Q: What does PBEsol on r2SCAN geometries give for dissolved Ge in Ni3Si (Pm-3m) (rich limits set by the pure elements or spontaneous vacancies, ignoring other compounds) (remark: not checked against measurements)?
A: The activation energy for interstitial diffusion at equilibrium under Ni-rich conditions, referenced to the most stable site is 5.81 eV and the activation energy for interstitial diffusion at equilibrium under Si-rich conditions, referenced to the most stable site is 4.63 eV.